DFT results

MS-B86bl run on platinum nickel antimonide PtNiSb4 (#10), point defect Pt_Sb (q = 0) (next to 2 Ni, 1 Pt and 1 Sb), 24-atom cell finished: average DOS within approximately ±0.4 eV of the Fermi level = 0.384 states/eV per atom
LDA run on U2AsN2 (P-3m1), neutral U vacancy, 30-atom cell finished: average DOS within approximately ±0.4 eV of the Fermi level = 1.687 states/eV per atom, electron spin polarization in an energy window around EF = 31.87 %, total spin magnetic moment of the cell = 7.729 Bohr magnetons, largest local magnetic moment (spin contribution) = 0.827 Bohr magnetons
mBEEF run on Pd2Au3In3 intermetallic (#157), point defect Pd_In (q = 0), 24-atom cell finished: average DOS within approximately ±0.4 eV of the Fermi level = 0.311 states/eV per atom
PBEsol run on PtAgCuAl9 intermetallic (#99) finished: average DOS within approximately ±0.4 eV of the Fermi level = 0.303 states/eV per atom
HSE12s+SOC run on Zr8C4O3 (#12), point defect B_C (site 3 of 3), 1 in 8 finished: average DOS within approximately ±0.4 eV of the Fermi level = 0.270 states/eV per atom
HISS run on niobium ruthenium boride Nb3Ru5B2 (#127), point defect V_Nb (q = 0) (8-fold site), 40-atom cell finished: average DOS within approximately ±0.4 eV of the Fermi level = 0.254 states/eV per atom
HSE06 run on Y6As5S (#12), point defect La_Y (site 2 of 2), 1 in 18 finished: average DOS within approximately ±0.4 eV of the Fermi level = 0.144 states/eV per atom
r2SCAN run on Sn4Ge6SiC (#8) finished: average DOS within approximately ±0.4 eV of the Fermi level = 0.103 states/eV per atom, polycrystalline shear modulus in the Voigt-Reuss-Hill approximation = 43.59 GPa, polycrystalline Young's modulus (Hill) = 107.3 GPa, mixing energy relative to Sn2Ge3C and Sn2Ge3Si in the Imm2 structure = 9.769 meV/atom, νH = 0.231, speed of sound (longitudinal, polycrystalline) = 4.769 km/s
MS-B86bl run on PtPdAuBi (F-43m), Mg substituting for Bi, 1 in 8 finished: average DOS within approximately ±0.4 eV of the Fermi level = 0.444 states/eV per atom
TM run on Ta2VN3 (R32) finished: average DOS within approximately ±0.4 eV of the Fermi level = 0.088 states/eV per atom, mixing energy relative to TaN and VN in the P-6m2 structure = 16.02 meV/atom
r²SCAN-L run on SrAl4Ga2 (Pmm2) finished: average DOS within approximately ±0.4 eV of the Fermi level = 0.289 states/eV per atom
r²SCAN+rVV10 run on cubic perovskite NbBaO3 (#221) finished: average DOS within approximately ±0.4 eV of the Fermi level = 0.249 states/eV per atom
rev-vdW-DF2 run on B11 AuTi, point defect Bi_Au, 25% Bi finished: average DOS within approximately ±0.4 eV of the Fermi level = 1.043 states/eV per atom
SOGGA11 run on NiAs-type ScTe (#194) finished: average DOS within approximately ±0.4 eV of the Fermi level = 0.799 states/eV per atom
mBEEF run on Nb4Ta2As3P3 (#8), point defect W_Nb (site 1 of 4), 1 in 12 finished: average DOS within approximately ±0.4 eV of the Fermi level = 0.256 states/eV per atom
PBEsol run on InCr3VTe8 (R3m), neutral Te vacancy (next to 3 Cr and 1 In), 26-atom cell finished: average DOS within approximately ±0.4 eV of the Fermi level = 0.443 states/eV per atom, electron spin polarization in an energy window around EF = 69.33 %, total spin magnetic moment of the cell = 19.92 Bohr magnetons, largest local magnetic moment (spin contribution) = 3.092 Bohr magnetons